DFT results

According to DFT (r2SCAN), RaMgSi (P4/nmm, #129) has an imaginary part of the interband dielectric function at 3 eV of 17 and an imaginary part of the interband dielectric function at 5 eV of 4.7.